Task: estimate the rev-vdW-DF2 result for subsurface interstitial N under the Si-terminated MnP-type RhSi(011) surface (axes b < a < c, the most weakly bound atom of an adsorbed layer of 10.1 N atoms/nm² (8 per cell), with the others left on the surface, most stable site 2.15 to 4.3 Å deep) (remark: a whole plane shifted sideways, so it may depend on the slab's size; metastable, as a structure with a displaced host atom lies lower).
Answer: lowest of the three N normal-mode frequencies in a rigid host 489 1/cm, ν_mid(N) (middle of 3 modes, fixed host) 621 1/cm and highest of the three vibrational frequencies of N (host atoms fixed) 665 1/cm